DFT results

KN3 [R-3m], +6.75% shear strain between [1-100] and [11-20] by DD-RSH-CAM -> calculated E_gap 8.00 eV
Mg3ZnTe4 [P-43m] by PBE0 -> calculated E_gap 3.37 eV